Calculated properties

- sapphire (Al2O3), Cu–La defect pair (Cu_i–La_Al), charge 0, spin 1/2, about C1 symmetry, nucleus: Al with 6 O at 1.77 to 2.11 Å, 4.08 Å from the atom with the most spin: HSE (remark: this charge is never the stable one; the isotropic part lacks core polarization) smallest-magnitude principal value of the ²⁷Al hyperfine tensor 31.0 MHz, intermediate-magnitude principal component of A(²⁷Al) 31.2 MHz, aluminum-27 A-tensor principal value with the largest magnitude 35.8 MHz
- wurtzite AlN (P63mc), Zn on Al's site next to a vacancy of N, charge +1, spin 1/2, about Cs symmetry, nucleus: Al with 3 N at 1.84 to 1.85 Å, with the most spin, mean of 2 alike: HSE (remark: the isotropic part lacks core polarization) smallest-magnitude principal value of the ²⁷Al hyperfine tensor 57.2 MHz, intermediate-magnitude principal component of A(²⁷Al) 57.5 MHz, aluminum-27 A-tensor principal value with the largest magnitude 99.2 MHz